r2SCAN+rVV10 with HSE06 band edges gives the point defect Sb_Ge in ordered CdGeAs₁.₅P₀.₅ [#5] (in the growth that favours it most) a midgap formation energy of 0.77 eV.
r2SCAN with HSE06 band edges predicts that Zr on Y's site in Gd2S3-type Y2O3 [Pnma] (site 4c at 0.26 0.25 0.95, in the growth that favours it most) (remark: further charges may be stable) has a midgap formation energy of -1.43 eV.
r2SCAN with HSE06 band edges predicts that the point defect Sm_Dy in Dy₂ZnS₄ [#62] (site 4c at 0.23 0.25 0.49, in the growth that favours it most) has a midgap formation energy of 0.13 eV.
r2SCAN+rVV10 with HSE06 band edges gives the point defect P_Al in K₃AlP₂ [#2] (site 2i at 0.34 0.61 0.99, in the growth that favours it most) a midgap formation energy of 1.22 eV.
r2SCAN+rVV10 with HSE06 band edges gives the point defect Si_P in ordered InAs₀.₂₅P₀.₇₅ [#215] (in the growth that favours it most) a midgap formation energy of 0.98 eV.
r2SCAN with HSE06 band edges predicts that the point defect Cuᵢ in Cs₄Mg₃H₁₀ [#64] (in equilibrium with the phases into which the crystal would decompose) (remark: further charges may be stable) has a midgap formation energy of 1.51 eV.
r2SCAN with HSE06 band edges gives the point defect Oᵢ in TmMoO₄F [#12] (in the growth that favours it most) (remark: further charges may be stable) a midgap formation energy of 2.42 eV.
r2SCAN with HSE06 band edges gives the point defect V_Li in LiZn(CO₃)(OH) [#31] (in the growth that favours it most) (remark: further charges may be stable) a midgap formation energy of 0.60 eV.